Crystal; Space group; System; Theory; Average volume per atom [Å³ per atom]
NaAg₄Br₅; No. 139; (001) in-plane biaxial strain of -0.8%; DFT-HSE06; 24.9